## GaB2P3 (P3m1)
PET-MAD-S 1.6 (machine-learned potential) results
Voigt–Reuss–Hill shear modulus: 97.13 GPa
E_Hill: 232.0 GPa
c11: 247.2 GPa
c12: 50.79 GPa
c13: 56.62 GPa
c33: 324.6 GPa

## W2MoS6 (Cm), +2.4% biaxial strain in the (001) plane
GFN1-xTB (tight binding) results
remark: doubtful: it relaxed to a cell whose proportions differ from the given one's by over 8%
softest optical mode frequency at q = 0 (negative if unstable): 91.79 1/cm

## Co2Ge2STe3 (R3m)
r²SCAN results
DOS within ~0.2 eV of EF: 0.520 states/eV per atom

## MgMnC2O6 (R-3), -1.5% biaxial strain in the (10-10) plane
M08-SO results
computed Eg: 9.16 eV

## K2MnCl4Br2 (I4/mmm), biaxial ε∥ = -1.2%, (001) plane
MACE-MPA-0 (machine-learned potential) results
volume per atom: 28.8 A^3/atom

## CsLiCl2 (P4/nmm)
DFT-LDA results
enthalpy of formation: -2.23 eV/atom

## YScCSe (P-6m2)
DFT-LDA results
DOS within ~0.2 eV of EF: 0.097 states/eV per atom

## AuCu2Zn (I-4m2)
PET-OMat-S (machine-learned potential) results
remark: without LO-TO splitting
maximum zone-center phonon frequency (no LO-TO splitting): 188 1/cm